INa2O6Sc(11-20) slab in R-3, #148, 8.2 Å thick film by HSE06 => surface energy per unit area 1.46 J m-2
N2O2Pt in R-3m, #166 by vdW-DF3-opt2 => theoretical width of the largest electronic gap close to EF 1.597 eV, theoretical highest occupied to lowest unoccupied eigenvalue gap 1.597 eV
La3Pd2Sn4(010) slab in C2/m, #12, 9.4 Å thick film by vdW-DF-cx (remark: doubtful: it includes the strain energy of another functional's geometry) => surface energy per unit area 1.22 J m-2
Ag2Se2SnTe in Cmc21, #36 by PET-OMAD-S (machine-learned potential) => volume per atom 28.7 Å³/atom
As4BeCdSn2 in I-4, #82 by PET-OMat-S+D3(BJ) (machine-learned potential) (remark: without LO-TO splitting) => ω_max(Γ) 503 cm^-1
Ag2Bi2Sr(100) slab in P4/nmm, #129, 7.1 Å thick film by r2SCAN => surface energy per unit area 0.52 J m-2
N3Ta2W in P3, #143, titanium dopant on a tungsten site (Ti_W), 1 of 6 replaced by HSE06 => density of states within about 0.4 eV of the Fermi energy 0.259 states/eV per atom
B2FeNi in P21/m, #11 by PBEsol => volume per atom 7.7 Å³/atom
LuN6W2Y in C2/c, #15 by PBEsol => E_f -1.06 eV atom⁻¹
2H-WS2 in P63/mmc, sheet, 4 layers by r2SCAN+rVV10 => conduction-band effective mass 0.57 m0
TiFeCoSn in F-43m by OFR2 => density of states within about 0.2 eV of the Fermi energy 0.569 states/eV per atom, average Fermi velocity 2.603 10⁵ m/s, spin polarization near EF 55.64 %, maximum spin magnetic moment on a single atom 1.009 μB
BaScCuSe3 in Cmcm, Br substituting for Se (4-fold site), 1 in 18 by r2SCAN+SOC (remark: doubtful: it includes the strain energy of another functional's geometry) => energy of substitution 0.81 eV
NOTi6 in P-31c, #163, neutral boron in an interstitial position (B_i), 64-atom supercell by HSE06 => density of states within about 0.4 eV of the Fermi energy 0.372 states/eV per atom
Al9SrY2 in R-3m, #166, neutral vacant strontium site (Vac_Sr), 48-atom host supercell, chemical potentials taken from the elemental phases by HSE06 (remark: doubtful: it includes the strain energy of another functional's geometry) => formation enthalpy 1.80 eV
C2Ge2Si3Sn(110) slab in Fmm2, #42, 12.3 Å thick film by HSE06 => EA 4.34 eV
AgO4Ru in C2/c, #15, cobalt dopant on a ruthenium site (Co_Ru), 1 of 4 replaced by r2SCAN (remark: doubtful) => energy of substitution 2.14 eV
Co2Ni8PdPt in C2/m, #12 by EAM (force field) => bulk modulus B 188 GPa
Cl3CsGa in P-1, #2 by PBEsol => harmonic mean of the directional hole effective masses 1.889 m0, Hill-averaged shear modulus GH 2.91 GPa, VRH Young's modulus 7.76 GPa, Hill-averaged Poisson ratio 0.332, polycrystalline P-wave velocity 1.960 km/s
Ru4Rh5 in I4/mmm, Fe substituting for Rh (next to 8 Rh and 4 Ru), 1 in 15 by r2SCAN => density of states within about 0.4 eV of the Fermi energy 0.995 states/eV per atom, spin polarization near EF -2.14 %, net μ_spin per cell 1.988 μB, maximum spin magnetic moment on a single atom 3.202 μB
AsC2SnTa4(11-20) slab in P-6m2, #187, 4.9 Å thick film by HSE06 => theoretical E_gap 0.00 eV
AuHfNTi in Cmcm, #63 by PBEsol => density of states within about 0.2 eV of the Fermi energy 0.316 states/eV per atom
Co2SSb2Te in P21, #4 by MACE-MPA-0 (machine-learned potential) => bulk modulus B 101 GPa
HfTiCr4 in F-43m, neutral Hf-on-Cr antisite, 24-atom cell, from the pure elements by SevenNet-l3i5 (machine-learned potential) => formation enthalpy 1.79 eV
Co5FeMn6(001) slab in Immm, #71, 5.9 Å thick film by vdW-DF-C09 => net magnetization 1.78 μB per atom
HgZn5S4Se2 in P1, neutral S-on-Se antisite (next to 4 Zn), 24-atom cell, from the pure elements by MACE-MPA-0 (machine-learned potential) => formation enthalpy -0.07 eV
In2STe2 in Imm2, (100) surface, 8.7 Å film by HSE06 => EA 3.80 eV
Hg2MgTe5Zn2 in I-4m2, #119, aluminum dopant on a magnesium site (Al_Mg), 1 of 5 replaced by r2SCAN => cell length a 4.489 Å, unit-cell edge length c 32.12 Å, average distance from the impurity site to the 4 nearest atoms 2.661 Å, relative change in volume per atom 0.293 %
Ba2CuIrO6 in Fm-3m, #225 by PBEsol => density of states within about 0.4 eV of the Fermi energy 0.606 states/eV per atom, spin polarization near EF 10.11 %, maximum spin magnetic moment on a single atom 1.045 μB
Sb3Y5 in P63/mcm, #193, indium dopant on an antimony site (In_Sb), 1 of 12 replaced by OFR2 => density of states within about 0.4 eV of the Fermi energy 0.775 states/eV per atom
Mg6In2N in Fm-3m, neutral In vacancy, 72-atom cell, from the pure elements by r2SCAN+D3(BJ)-ATM => formation enthalpy 1.01 eV
epsilon-Al8Fe5, bismuth dopant on an iron site (Bi_Fe) (13-fold site), 1 of 10 replaced by MS-B86bl (remark: doubtful: it includes the strain energy of another functional's geometry) => energy of substitution 3.13 eV
Ga7AlTe4Se4 in P3m1, neutral Se-on-Ga antisite (site 6 of 7), 48-atom cell by rVV10 (remark: doubtful: the moment doesn't fit the electron count, so bands are partly filled on this k-mesh) => net μ_spin per cell 0.881 μB, maximum spin magnetic moment on a single atom 0.189 μB